Compound & System & Functional & Remark & Result & expt. \\
\hline
m-hafnium oxide & N$_\text{i}$-N$_\text{i}$, global-minimum configuration found for each charge state & DD-r²SCAN & not checked against measurements & transition level (2+/0) above E$_v$ 2.23 eV; pressure coefficient of the (+2/0) transition level relative to the valence band maximum -7 meV/GPa; ∂(E$_{CBM}$ − ε(+2/0))/∂P 14 meV/GPa & - \\
diamond-cubic germanium & Cu$_\text{Ge}$, global-minimum configuration found for each charge state & HSE06 & the spin is unsure & double acceptor level (-/2-) above E$_v$ 0.37 eV; pressure coefficient of the (-1/-2) transition level relative to the valence band maximum 17 meV/GPa; ∂(E$_{CBM}$ − ε(-1/-2))/∂P 34 meV/GPa & Ge (Fd-3m): defect level above the valence band 0.33 eV (for Cu, second acceptor level, Cu2-) \\
free-standing TiS$_3$ monolayer with an O adatom & - & r²SCAN+rVV10+SOC & the same atoms are lower as another defect; such values missed their lab check & donor level (+/0) above E$_v$ -0.08 eV; donor level (+/0) below E$_c$ 0.60 eV; position of the +1/0 defect transition level relative to E$_{vac}$ -5.66 eV & - \\
4H-silicon carbide & Pd$_\text{C}$, at the 2b Wyckoff position with 4 Si nearest neighbours, average distance 1.88 Å & r²SCAN with HSE06 band edges & less sure for a partly filled d or f shell; the host's gap may be too narrow & double donor level (2+/+) above E$_v$ 1.75 eV; double donor level (2+/+) below E$_c$ 1.38 eV; donor level (+/0) above E$_v$ 2.23 eV; donor level (+/0) below E$_c$ 0.91 eV & - \\